We ran HSE06 on aluminum incorporated on the platinum sublattice (7-fold site) in Nb4 Pt5 Sn5 (No. 1) (sublattice concentration 1/10) (remark: doubtful: it includes the strain energy of another functional's geometry) and found that its ΔE_sub is 3.98 eV.

When iodine incorporated on the selenium sublattice (next to 3 Hf) in Hf3 Se6 Te2 Ti1 (No. 10) (sublattice concentration 1/24) is calculated with r²SCAN, the density of states N(E) averaged over approximately E_F ± 0.4 eV is 0.331 states/eV per atom.

We ran r²SCAN on a neutral oxygen monovacancy (next to 1 Al and 1 Si) in langasite-type Ca3Al3Si2TaO14 (periodic cell with 46 atoms) and found that its average displacement of first-nearest-neighbor atoms away from the defect site is -0.218 angstrom and its max. displacement of host atoms is 0.296 angstrom.

When Ir2InGa (P4/mmm) is calculated with r2SCAN+SOC, the density of states N(E) averaged over approximately E_F ± 0.2 eV is 0.301 states/eV per atom and the Fermi-surface average of v_F is 7.290 10⁵ m/s.

When a film with its surfaces parallel to the (101) planes of Ga2 Sc2 Zr1 (thickness: approx. 12 Å, indexing: ordered cell, substitution: Al for outermost Ga) is calculated with PBEsol, the work function φ is 3.53 eV.

We ran HSE06 on the (110) surface plane of Al1 Cu1 Pd1 Zn1 (No. 99) (10.7 Å thick film) (remark: doubtful: it includes the strain energy of another functional's geometry) and found that its E_surf is 1.25 J/m^2.

We ran PBEsol on nickel incorporated on the manganese sublattice in CrB-type manganese monoboride (sublattice concentration 1/12) and found that its ΔE_sub is 0.69 eV.

When Mn4FePtNi4 (P4/m) is calculated with HSE06 (remark: doubtful: it includes the strain energy of another functional's geometry), the ΔE_f is -0.36 eV per atom.

When Li2BaCaP2 (P-3m1) is calculated with r²SCAN, the a-axis length is 4.421 angstrom and the c-axis lattice parameter is 7.825 angstrom.

We ran HSE06 on the (100) surface plane of Al2 Ga2 Mn3 (No. 12) (12.1 Å thick film) and found that its density of states N(E) averaged over approximately E_F ± 0.2 eV is 0.402 states/eV per atom, its near-E_F spin polarization is -43.63 % and its maximum spin magnetic moment on a single atom is 4.113 Bohr magnetons.

When Al1 Co1 Rh1 Ti1 (No. 119) is calculated with r²SCAN, the aggregate compressional wave velocity V_P is 6.607 km s⁻¹, the transverse sound velocity v_t of the polycrystalline aggregate is 3.669 km s⁻¹ and the Debye temperature Θ_D from the average sound velocity is 513.4 K.

When the (11-20) surface plane of Au2 In1 Y1 (No. 194) (9.4 Å thick film) is calculated with HSE06 (remark: doubtful: it includes the strain energy of another functional's geometry), the E_surf is 1.10 J/m^2.